Computed values

the aqueous cleavage of the Ge-Si bond of GeH(GeH3)(SiH3)-SiH3 (a cluster model of SiGe) by F⁻, 3 further explicit waters, etchant at 1 mol/L, direct path with no adduct | ωB97M-V/SMD//B3LYP-D4 (remark: this method missed its lab check; no saddle was found, so a constrained structure stands in for it) | Gibbs energy at 25 °C of transition state 1 (Ge–F formation with Ge–Si scission) with respect to the infinitely separated reactants 168.3 kJ/mol | Gibbs energy at 25 °C of the second transition state, where the germanium–oxygen bond forms, referenced to infinitely separated reactants 173.4 kJ/mol
neutral hydrolysis of the Si-O bond in the silicon oxynitride cluster model Si(NHSiH3)(OSiH3)(OH)-OSiH3 in water, associative reaction in pure water with 3 more waters included explicitly | r2SCAN-D4/SMD//B3LYP-D4 (remark: this method missed its lab check; in ωB97M-V/SMD it lies below a neighboring minimum, so is no barrier from that side) | ΔG of TS1 for Si-O bond formation at 25 °C with respect to the separate reactants 45.6 kJ/mol | Gibbs free energy of the second transition state (H transfer) relative to the separated reactants at 25 °C 64.8 kJ/mol | G(TS3, H transfer) − G(isolated reactants) at 25 °C 65.6 kJ/mol | TS4 Gibbs energy ΔG referenced to the separate reactants at 25 °C (Si–O bond rupture) 69.0 kJ/mol
OH⁻-induced Ge–Ge cleavage of GeH(GeH3)2-GeH3 in water (cluster model for Ge), extra explicit H2O: 3, etchant: 1 mol/L, pathway: direct, no adduct | r2SCAN-D4/SMD//B3LYP-D4 (remark: this method missed its lab check; no saddle was found, so a constrained structure stands in for it; in ωB97M-V/SMD it lies below a neighboring minimum, so is no barrier from that side) | Gibbs free energy of the first transition state (Ge-O bond formation and Ge-Ge bond cleavage) relative to the separated reactants at 25 °C 95.2 kJ/mol
Nb–O bond cleavage in NbO(OH)2-ONbO(OH)2 (a cluster model of Nb2O5) by HF2⁻ in aqueous solution, 3 additional explicit water molecules, 1 M etchant, pathway in which the metal first binds the incoming group | r2SCAN-D4/SMD//B3LYP-D4 (remark: this method missed its lab check; in ωB97M-V/SMD it lies below a neighboring minimum, so is no barrier from that side; includes the metal's uptake of water; the metal may hold too few waters; forms with a further bridge, which can be much lower, were left out) | Gibbs free energy of the first transition state (Nb-F bond formation and H transfer) relative to the separated reactants at 25 °C -21.5 kJ/mol
Si–O bond cleavage in Si(CH3)3-OSi(OH)3 (silylated oxide or low-k film cluster model) by HF2⁻ in aqueous solution, 1 M etchant, 3 more waters treated explicitly, associative channel | ωB97M-V/C-PCM//B3LYP-D4 (remark: this method missed its lab check; in ωB97M-V/SMD it lies below a neighboring minimum, so is no barrier from that side) | Gibbs free energy of the first transition state (Si-F bond formation and 2 H transfers) relative to the separated reactants at 25 °C 88.2 kJ/mol | relative Gibbs energy of TS2 (Si-O cleavage and H transfer, 25 °C, separated reactants = 0) 75.6 kJ/mol
Si–Ge bond oxidation in Si(GeH3)2F-GeH3 (SiGe model cluster) by aqueous HO2⁻, explicit solvation by 3 extra waters, 1 molar etchant, oxidation in more than one elementary step | ωB97M-V/SMD//B3LYP-D4 (remark: this method missed its lab check; no saddle was found, so a constrained structure stands in for it) | ΔG of TS1 for Si-O bond formation at 25 °C with respect to the separate reactants 26.7 kJ/mol
Si–Si scission by HF2⁻(aq) at SiHF-Si in a Si(100) cluster model (edge site, H-terminated Si10 cage), 1 M etchant, 3 more waters treated explicitly, associative channel | PBE0-D3(BJ)/SMD//B3LYP-D4 (remark: this method missed its lab check; no saddle was found, so a constrained structure stands in for it) | ΔG of TS1 for Si-F bond formation at 25 °C with respect to the separate reactants 43.1 kJ/mol
aqueous-phase Si–H scission of SiF3-H by the HF2⁻ ion, 1 M etchant, 3 more waters treated explicitly, associative channel | ωB97M-V/C-PCM//B3LYP-D4 (remark: this method missed its lab check; no saddle was found, so a constrained structure stands in for it; in ωB97M-V/SMD it lies below a neighboring minimum, so is no barrier from that side) | ΔG of TS1 for Si-F bond formation at 25 °C with respect to the separate reactants 33.8 kJ/mol
Ge(GeH3)2F-H + HO2⁻ reaction (aqueous Ge–H oxidation, Ge cluster model), explicit solvation by 3 extra waters, 1 molar etchant, oxidation in more than one elementary step | ωB97M-V/SMD//B3LYP-D4 (remark: this method missed its lab check; no saddle was found, so a constrained structure stands in for it) | ΔG of TS1 for Ge-O bond formation at 25 °C with respect to the separate reactants 14.7 kJ/mol
SiH3-SiH3 + HF reaction in water (Si–Si cleavage, cluster model of Si), 1 M etchant, 3 more waters treated explicitly, associative channel | LC-ωPBE-D3(BJ)/SMD//B3LYP-D4 (remark: this method missed its lab check; in ωB97M-V/SMD it lies below a neighboring minimum, so is no barrier from that side) | Gibbs free energy of the first transition state (Si-F bond formation and 2 H transfers) relative to the separated reactants at 25 °C 85.0 kJ/mol
the aqueous cleavage of the Si-Ge bond of Si(OSiH3)3-GeH3 (a cluster model of SiGe under its native oxide) by F⁻, 3 further explicit waters, etchant at 1 mol/L, associative path | ωB97M-V/SMD//B3LYP-D4 (remark: this method missed its lab check; in ωB97M-V/SMD it lies below a neighboring minimum, so is no barrier from that side) | ΔG of TS1 for Si-F bond formation at 25 °C with respect to the separate reactants 38.9 kJ/mol
wet chemical oxidation of the Si-Si bond of Si(SiH3)2F-SiH3 (Si cluster model) with aqueous H2O2, explicit solvation by 3 extra waters, 1 molar etchant, oxidation in more than one elementary step | ωB97M-V/SMD//B3LYP-D4 (remark: this method missed its lab check; in ωB97M-V/SMD it lies below a neighboring minimum, so is no barrier from that side) | Gibbs free energy of the first transition state (Si-O bond formation and H transfer) relative to the separated reactants at 25 °C 41.6 kJ/mol
aqueous cleavage of the Ge-O bond of Ge(GeH3)3-OH (a cluster model of germanium) by F⁻, 1 M etchant, 3 more waters treated explicitly, associative channel | ωB97M-V/C-PCM//B3LYP-D4 (remark: this method missed its lab check; no saddle was found, so a constrained structure stands in for it) | ΔG of TS1 for Ge-F bond formation at 25 °C with respect to the separate reactants 72.2 kJ/mol
Si–N scission of a water-solvated silicon nitride cluster (Si(NH2)2F-NHSiH3) by H3PO4 in combination with the H3O⁺ cation, 3 additional explicit water molecules, 1 M preassociated etchant, associative pathway | ωB97M-V/C-PCM//B3LYP-D4 (remark: this method missed its lab check; in ωB97M-V/SMD it lies below a neighboring minimum, so is no barrier from that side) | ΔG of TS1 for Si-O bond formation at 25 °C with respect to the separate reactants -14.9 kJ/mol | relative Gibbs energy of TS5 (H transfer, 25 °C, separated reactants = 0) -123.9 kJ/mol
aqueous cleavage of the Si-O bond of Si(CH=CH2)(OH)2-OSiH3 (a cluster model of a low-k film or a silane's monolayer) by water, associative reaction in pure water with 3 more waters included explicitly | PBE0-D3(BJ)/SMD//B3LYP-D4 (remark: this method missed its lab check; in ωB97M-V/SMD it lies below a neighboring minimum, so is no barrier from that side) | Gibbs free energy of the first transition state (Si-O bond formation and 2 H transfers) relative to the separated reactants at 25 °C 87.5 kJ/mol | relative Gibbs energy of TS2 (Si-O cleavage and H transfer, 25 °C, separated reactants = 0) 87.6 kJ/mol
aqueous cleavage of the Si-C bond of Si(OH)3-CH2OH (a cluster model of a low-k film, as made or after a plasma) by water, associative reaction in pure water with 3 more waters included explicitly | r2SCAN-D4/SMD//B3LYP-D4 (remark: this method missed its lab check; in ωB97M-V/SMD it lies below a neighboring minimum, so is no barrier from that side) | Gibbs free energy of the first transition state (Si-O bond formation and 2 H transfers) relative to the separated reactants at 25 °C 64.3 kJ/mol
rupture of the Si–H bond in SiHF2-H on reaction with F⁻ in aqueous medium, 1 M etchant, 3 more waters treated explicitly, associative channel | LC-ωPBE-D3(BJ)/SMD//B3LYP-D4 (remark: this method missed its lab check; no saddle was found, so a constrained structure stands in for it) | ΔG of TS1 for Si-F bond formation at 25 °C with respect to the separate reactants 30.5 kJ/mol
aqueous oxidation of the Si-H bond of Si(OSiH3)(SiH3)(OH)-H (a cluster model of silicon with oxygen) by H2O2, explicit solvation by 3 extra waters, 1 molar etchant, oxidation in more than one elementary step | LC-ωPBE-D3(BJ)/SMD//B3LYP-D4 (remark: this method missed its lab check; in ωB97M-V/SMD it lies below a neighboring minimum, so is no barrier from that side) | Gibbs free energy of the first transition state (Si-O bond formation and H transfer) relative to the separated reactants at 25 °C 60.2 kJ/mol
aqueous cleavage of the Si-O bond of SiF2-O in the ring SiF2O(SiH2O)4 (a cluster model of SiO2) by F⁻, 1 M etchant, 3 more waters treated explicitly, associative channel | ωB97M-V/C-PCM//B3LYP-D4 (remark: this method missed its lab check; in ωB97M-V/SMD it lies below a neighboring minimum, so is no barrier from that side) | ΔG of TS1 for Si-F bond formation at 25 °C with respect to the separate reactants 28.2 kJ/mol | TS4 Gibbs energy ΔG referenced to the separate reactants at 25 °C (Si–O bond rupture) 12.5 kJ/mol
the aqueous cleavage of the Si-H bond of Si(GeH3)(OH)2-H (a cluster model of SiGe) by water, 3 further explicit waters, in pure water, associative path | ωB97M-V/SMD//B3LYP-D4 (remark: this method missed its lab check; in ωB97M-V/SMD it lies below a neighboring minimum, so is no barrier from that side) | Gibbs free energy of the first transition state (Si-O bond formation and 2 H transfers) relative to the separated reactants at 25 °C 84.6 kJ/mol
the aqueous cleavage of the Sn-O bond of Sn(OH)3-OSn(OH)3 (a cluster model of SnO2) by F⁻, no further explicit waters, etchant at 1 mol/L, a path on which the metal first binds the new group | LC-ωPBE-D3(BJ)/SMD//B3LYP-D4 (remark: this method missed its lab check; in ωB97M-V/SMD it lies below a neighboring minimum, so is no barrier from that side; includes the metal's uptake of water; the metal may hold too few waters; with so few waters the separated reactants lie too high, so the etchant seems too reactive; forms with a further bridge, which can be much lower, were left out) | ΔG of TS1 for Sn-F bond formation at 25 °C with respect to the separate reactants -44.7 kJ/mol
neutral Ge–Sn bond hydrolysis in GeH3–SnH3 (GeSn cluster model) in water, direct pathway with no adduct intermediate, in pure water, 3 extra water molecules treated explicitly | DLPNO-CCSD(T)/CBS//B3LYP-D4 plus ωB97M-V/SMD solvation (remark: this method missed its lab check; no saddle was found, so a constrained structure stands in for it; a structure keeps a stray imaginary mode) | Gibbs energy at 25 °C of transition state 1 (Ge–O formation with Ge–Sn scission) with respect to the infinitely separated reactants 149.1 kJ/mol
F⁻-assisted reaction SiH2(GeH3)-GeH3 + H2O (aq, Si-Ge cleavage, SiGe cluster model), extra explicit H2O: 3, etchant: 1 mol/L, pathway: direct, no adduct | r2SCAN-D4/SMD//B3LYP-D4 (remark: this method missed its lab check; no saddle was found, so a constrained structure stands in for it) | Gibbs free energy ΔG of transition state 1 (where Si–O forms, Si–Ge breaks and H is transferred) relative to the reactants at infinite separation at 25 °C 92.2 kJ/mol
the aqueous cleavage of the Si-O bond of SiH3-OSiH3 (a cluster model of hydrogen silsesquioxane) by HF, 3 further explicit waters, etchant at 1 mol/L, associative path | DLPNO-CCSD(T)/CBS//B3LYP-D4 plus ωB97M-V/SMD solvation (remark: this method missed its lab check; in ωB97M-V/SMD it lies below a neighboring minimum, so is no barrier from that side) | Gibbs free energy of the first transition state (Si-F bond formation and 2 H transfers) relative to the separated reactants at 25 °C 63.1 kJ/mol | relative Gibbs energy of TS2 (2 H transfers, 25 °C, separated reactants = 0) 60.6 kJ/mol
the aqueous cleavage of the Si-Si bond of SiH2(OH)-SiH3 (a cluster model of silicon) by HF, 3 further explicit waters, etchant at 1 mol/L, associative path | ωB97M-V/SMD//B3LYP-D4 (remark: this method missed its lab check; in ωB97M-V/SMD it lies below a neighboring minimum, so is no barrier from that side) | Gibbs free energy of the first transition state (Si-F bond formation and 2 H transfers) relative to the separated reactants at 25 °C 54.3 kJ/mol | ΔG(TS3, 3 H transfers) vs. separated reactants at 25 °C 71.3 kJ/mol
aqueous-phase Si–H scission of Si(OH)F2-H by the HF2⁻ ion, 1 M etchant, 3 more waters treated explicitly, associative channel | LC-ωPBE-D3(BJ)/SMD//B3LYP-D4 (remark: this method missed its lab check; in ωB97M-V/SMD it lies below a neighboring minimum, so is no barrier from that side) | ΔG of TS1 for Si-F bond formation at 25 °C with respect to the separate reactants 23.4 kJ/mol
Si–Ge bond cleavage in Si(GeH3)F2-GeH3 (a cluster model of SiGe) by HF2⁻ in aqueous solution, 1 M etchant, 3 more waters treated explicitly, associative channel | r2SCAN-D4/SMD//B3LYP-D4 (remark: this method missed its lab check; in ωB97M-V/SMD it lies below a neighboring minimum, so is no barrier from that side) | ΔG of TS1 for Si-F bond formation at 25 °C with respect to the separate reactants 19.8 kJ/mol
aqueous cleavage of the Ge-Ge bond of GeH3-GeH3 (a cluster model of germanium) by water, direct pathway with no adduct intermediate, in pure water, 3 extra water molecules treated explicitly | LC-ωPBE-D3(BJ)/SMD//B3LYP-D4 (remark: this method missed its lab check; no saddle was found, so a constrained structure stands in for it) | Gibbs free energy of the first transition state (Ge-O bond formation and Ge-Ge bond cleavage) relative to the separated reactants at 25 °C 182.2 kJ/mol
aqueous cleavage of the Si-O bond of Si(C2H5)(OH)2-OSiH3 (a cluster model of a low-k film or a silane's monolayer) by HF, 1 M etchant, 3 more waters treated explicitly, associative channel | ωB97M-V/SMD//B3LYP-D4 (remark: this method missed its lab check; in ωB97M-V/SMD it lies below a neighboring minimum, so is no barrier from that side) | Gibbs free energy of the first transition state (Si-F bond formation and H transfer) relative to the separated reactants at 25 °C 64.2 kJ/mol | Gibbs free energy of the second transition state (H transfer) relative to the separated reactants at 25 °C 50.5 kJ/mol | TS3 free energy vs. free reactants (Si-O bond rupture, 25 °C) 44.9 kJ/mol
breaking of the In-N bond in a cluster model of InN, InCl2(H2O)-NH2, on reaction with HBr in the aqueous phase, route starting with metal binding of the new group, in 1 M pre-associated etchant with 3 extra explicit solvent waters | LC-ωPBE-D3(BJ)/SMD//B3LYP-D4 (remark: this method missed its lab check; the vibrations don't confirm a saddle; includes the metal's uptake of water; the metal may hold too few waters) | ΔG of TS1 for In-Br bond formation at 25 °C with respect to the separate reactants -25.7 kJ/mol
the aqueous cleavage of the Si-O bond of Si(NH2)2(OH)-OSiH3 (a cluster model of silicon oxynitride) by water (helped by H3PO4), 3 further explicit waters, etchant at 1 mol/L, associative path | r2SCAN-D4/SMD//B3LYP-D4 (remark: this method missed its lab check; the vibrations don't confirm a saddle) | Gibbs free energy of the first transition state (Si-O bond formation and H transfer) relative to the separated reactants at 25 °C 0.5 kJ/mol
neutral Si–Ge bond hydrolysis in SiH2(OH)–GeH3 (SiGe cluster model) in water, associative reaction in pure water with 3 more waters included explicitly | PBE0-D3(BJ)/SMD//B3LYP-D4 (remark: this method missed its lab check; in ωB97M-V/SMD it lies below a neighboring minimum, so is no barrier from that side) | Gibbs free energy of the first transition state (Si-O bond formation and 2 H transfers) relative to the separated reactants at 25 °C 73.7 kJ/mol | Gibbs energy at 25 °C of the second transition state, where the silicon–germanium bond breaks, referenced to infinitely separated reactants 80.4 kJ/mol